Computed values

AlGeSe (R-3m), (0001) surface / r²SCAN+D4 / VBM depth below vacuum: 4.53 eV